DFT results

r2SCAN meta-GGA gives Zn3In2F8 [R-3m] a density of 4.15 g/cm³, an energy above competing phases of 47 meV/atom and a cohesive energy of 3.57 eV/atom. r2SCAN meta-GGA predicts that Cu2MgSiSe2S2 [C2] has a lattice thermal conductivity along c at 300 K by the Boltzmann equation in r2SCAN of 4.81 W/(m K). r2SCAN meta-GGA gives Pd3PbO6 [Cmmm, No. 65] a volume of 12.3 Å³ per atom. r2SCAN+rVV10 gives In2Ni2Sc [P-3m1, No. 164] a bulk modulus of 112 GPa. BEEF-vdW predicts that Nb5Sr2O9 [P4/mmm, No. 123] has an energy of formation of -2.55 eV per atom. HSE06 hybrid DFT gives Re3CsO6F10 [P-1, No. 2] a computed least direct gap of 4.98 eV and a computed band gap with spin-orbit coupling of 4.87 eV. r2SCAN meta-GGA predicts that the (111) surface of ErFe2Co2B [Cmm2] has a surface energy of 2.36 J/m². r2SCAN+rVV10, from the optical spectrum gives AuCa3 [Pnma, No. 62] a plasma energy of the free electrons of 2.90 eV. HSE06 hybrid DFT predicts that Y2SiTe [R-3m] has a net moment of 0.00 μB per atom. r2SCAN+rVV10, without spin-orbit coupling, averaged at 300 K, over all directions gives luzonite-type In0.75Ga0.25As [P-43m, No. 215] a mean hole mass of 0.45 mₑ. r2SCAN meta-GGA predicts that Cd5Au4Cs2 [Fmmm, No. 69] has a bulk modulus of 32 GPa. r2SCAN+rVV10 gives Sc5As2Se4 [C2/m, No. 12] a resistivity times mean free path of 31.8 10⁻¹⁶ Ω m², a resistivity times mean free path, along the best axis of 27.2 10⁻¹⁶ Ω m², a resistivity times mean free path, along the worst axis of 35.8 10⁻¹⁶ Ω m² and a spin polarisation of the current, negative for the minority spin of 0.00 %. r2SCAN+rVV10, from the optical spectrum predicts that Cu5S4 [I-42m, No. 121] has a plasma energy of the free electrons of 4.05 eV. r2SCAN+rVV10 predicts that In2Te3 [Cc, No. 9] has a density of 5.66 g/cm³, an energy above competing phases of -7 meV/atom and a cohesive energy of 2.98 eV/atom. In the lab, In2Te3 (F-43m) shows a cohesive energy of 2.72 eV per atom (heats of formation). In the lab, In2Te3 (fcc, F-43m) shows a density of 5.78 g/cm³. r2SCAN meta-GGA predicts that Fe13Sn2 [P-1] has a bulk modulus of 149 GPa. Meep, on r2SCAN+U with the gap of HSE06 predicts that AlMnSmO5 [Pbam, No. 55] (gap: HSE06, wavelength: 248, period: 100, width: 30, height: 150) has a wire-grid extinction ratio at 248 nm of 17.4 dB and a wire-grid transmittance at 248 nm of 57 %. r2SCAN+U predicts that O'3-NiNaO2 [C2/m, No. 12] has a free path beyond which half of the heat is carried at 300 K by the Boltzmann equation in r2SCAN+U of 18.6 nm, a share of the heat-carrying phonons' scattering that is by four-phonon collisions at 300 K by the Boltzmann equation in r2SCAN+U of 7.8 % and a rise in the lattice thermal conductivity in r2SCAN+U at 300 K with one isotope of each element of 1.7 %. r2SCAN+U, with HSE06's ε∞ predicts that CrNa2RbO4 [I-42m, No. 121] has a largest coupling of a longitudinal thickness vibration of 2.9 %, a largest longitudinal piezoelectric voltage coefficient of 143.2 mV m/N, a largest harvesting figure e31,f²/ε of 6.0 GPa and a largest coupling of a shear thickness vibration of 10.5 %. r2SCAN meta-GGA gives Al4Ag8Na [I4/mmm, No. 139] a root-mean-square Fermi velocity of 9.12 10⁵ m/s, a plasma frequency along a of 5.35 eV, a plasma frequency along b of 5.35 eV and a plasma frequency along c of 4.73 eV. r2SCAN meta-GGA predicts that Bi2MnY6 [P-62m, No. 189] has a density of 6.35 g/cm³, an energy above competing phases of -51 meV/atom, a cohesive energy of 4.19 eV/atom and a states at Fermi level of 0.30 per eV per atom. r2SCAN meta-GGA gives In4Mg4Sr5 [I4/m, No. 87] an energy of formation of -0.36 eV per atom. HSE06 hybrid DFT predicts that Ba2CN2Cl2 [C2/m, No. 12] has an energy of formation of -1.70 eV per atom. r2SCAN+rVV10 gives CdZn4Te5 [I-4m2] a volume of 29.3 Å³ per atom. HSE06 hybrid DFT gives Ag2CdGeTe3S [Cm] a volume of 29.8 Å³ per atom. r2SCAN meta-GGA predicts that AlY3S6 [Pnnm, No. 58] has a lattice thermal conductivity along a at 300 K by the Boltzmann equation in r2SCAN of 0.69 W/(m K), a lattice thermal conductivity along b at 300 K by the Boltzmann equation in r2SCAN of 0.74 W/(m K), a lattice thermal conductivity along c at 300 K by the Boltzmann equation in r2SCAN of 1.73 W/(m K), a free path beyond which half of the heat is carried at 300 K by the Boltzmann equation in r2SCAN of 2.4 nm, a mean lattice thermal conductivity with one isotope of each element at 300 K by the Boltzmann equation in r2SCAN of 1.06 W/(m K) and a share of the heat-carrying phonons' scattering that is by four-phonon collisions at 300 K by the Boltzmann equation in r2SCAN of 14.8 %. r2SCAN meta-GGA gives the (115) GaTi2Ge3 surface [Amm2, No. 38] a surface energy of 1.38 J/m². r2SCAN meta-GGA predicts that the (10-11) surface of GaGeO3 [P-31m] has a surface energy of 1.09 J/m². r2SCAN meta-GGA predicts that Ti2Ge [P-62m, No. 189] has a plasma energy in r2SCAN of 2.66 eV, a resistivity at 300 K of a square wire 8 nm wide in r2SCAN of 22.1 μΩ cm, a phonon-limited resistivity at 77 K by Ziman's formula in r2SCAN of 3.72 μΩ cm, a Drude lifetime of the electrons at 300 K in r2SCAN of 19.3 fs, a rise of the phonon-limited resistivity with temperature at 300 K in r2SCAN of 0.391 % per K and a ratio of the highest to the lowest resistivity by direction in r2SCAN of 5.67. r2SCAN meta-GGA predicts that Ir3Ca2O8 [R-3m, No. 166] (spin polarization neglected) has a computed band gap of 0.00 eV. r2SCAN meta-GGA gives Cr2NiS4 [C2/m, No. 12] a free path beyond which half of the heat is carried at 300 K by the Boltzmann equation in r2SCAN of 33.2 nm and a share of the heat-carrying phonons' scattering that is by four-phonon collisions at 300 K by the Boltzmann equation in r2SCAN of 5.7 %. Boltzmann equation in r2SCAN gives V3Ca2O8 [C2/m, No. 12] a share of the lattice thermal conductivity that is tunnelling between modes in r2SCAN at 300 K of 13.33 % and a mean width of the phonons, as a share of their frequency, in r2SCAN at 300 K of 4.2 %. r2SCAN, for the best-conducting or the mean polarisation predicts that CdI2-type RhTe2 (remark: above a zero of ε1 at 5.43 eV that is too damped to count) has an energy of the lowest plasmon for the best-conducting or the mean polarisation of 18.95 eV.